Formula  Space group  Case  Theory  Remark  Surface energy [J/m²]
rhombohedral Mg2Zn3Se2Te3(11-20) surface  R3m  4.3 Å slab  r²SCAN+D3(BJ)-ATM  doubtful: it includes the strain energy of another functional's geometry  0.37
orthorhombic Nb5Ru6Pt(001) surface  Immm  12.7 Å slab  DFT (PBEsol)  -  2.76
tetragonal WCrB2(110) surface  I41md  4.3 Å slab  DFT (PBEsol)  -  3.07
monoclinic Mg3Rh2Zn4(001) surface  C2/m  7.7 Å slab  optB88-vdW  doubtful: it includes the strain energy of another functional's geometry  1.16